DFT results

AlRuMnTi (space group F-43m) by r2SCAN => nearest-neighbour Ru–Al distance 2.63 Å, nearest-neighbour Ti–Mn distance 2.63 Å
CrScBi2O6 (space group P2_1/c) by r²SCAN+U => nearest-neighbour Cr–O distance 2.01 Å, nearest-neighbour Sc–O distance 2.11 Å, nearest-neighbour Bi–O distance 2.27 Å
PaY2Cs3Se6 (space group C2/m) by r²SCAN+rVV10 => nearest-neighbour Y–Se distance 2.89 Å, nearest-neighbour Pa–Se distance 2.91 Å, nearest-neighbour Cs–Se distance 3.55 Å
CsKCl2O8 (space group R-3m) by r2SCAN => nearest-neighbour Cl–O distance 1.45 Å, nearest-neighbour K–O distance 2.76 Å, nearest-neighbour Cs–O distance 3.32 Å
Y3Ca (space group R-3m) by r2SCAN => d_NN(Y–Y) 3.60 Å, d_NN(Ca–Ca) 3.68 Å
AuTiHf (space group P4/nmm) by r2SCAN => d_NN(Ti–Ti) 2.74 Å, nearest-neighbour Hf–Au distance 2.84 Å
Nb5Ta4Ti2 (space group P-1) by r2SCAN => d_NN(Nb–Nb) 2.82 Å, nearest-neighbour Ta–Nb distance 2.82 Å, d_NN(Ta–Ta) 2.82 Å, nearest-neighbour Ti–Nb distance 2.83 Å
IrAlF6 (space group R-3) by r2SCAN => nearest-neighbour Al–F distance 1.81 Å, nearest-neighbour Ir–F distance 2.01 Å
K2PI5 (space group I4mm) by r²SCAN+rVV10 => nearest-neighbour P–I distance 2.45 Å, nearest-neighbour K–I distance 3.80 Å
PdCuP2O7 (space group C2) by r²SCAN+U => nearest-neighbour P–O distance 1.49 Å, nearest-neighbour Cu–O distance 1.89 Å, nearest-neighbour Pd–O distance 2.02 Å
NpCaSr2N4 (space group Fmm2) by r2SCAN => nearest-neighbour Np–N distance 1.96 Å, nearest-neighbour Ca–N distance 2.47 Å, nearest-neighbour Sr–N distance 2.57 Å
MnSrKBr6 (space group P-31c) by r²SCAN+U+rVV10 => nearest-neighbour Mn–Br distance 2.59 Å, nearest-neighbour Sr–Br distance 3.03 Å, nearest-neighbour K–Br distance 3.22 Å